| Formula | Case | Theory | Remark | Energy relative to the bulk rutile (P42/mnm) phase and free NH3 and H2O at 0 K [meV per cation] | Bulk energy difference ΔE (parent crystal minus P42/mnm rutile) [meV per cation] |
|---|---|---|---|---|---|
| anatase TiO2 (101) (bulk I41/amd, free-standing slab, 4 cation layers) | 2×1 periodicity, 2 × (oxygen exchanged for NH) on each of the two faces per 39 Å² cell | LDA on r2SCAN+rVV10 geometries | not checked against measurements; these methods wrongly put other TiO2 phases below rutile | 410.3 | -35.8 |